Computed values

LDA predicts that Pd₂Au₅Zn (Pbam, No. 55) (remark: doubtful: it includes the strain energy of another functional's geometry) has a ΔHf of -0.17 eV per atom. r2SCAN gives In₃Al₂N₂P₃ (R3m, No. 160) a ΔHf of -0.38 eV per atom. HSE06 gives Rb₃LuF₆ (C2/m, No. 12) a ΔHf of -3.42 eV per atom. PET-OMat-S (machine-learned potential) gives Mn₅Fe₃Co₄Si₄ (P4̄3m, No. 215) a ΔHf of -0.41 eV per atom.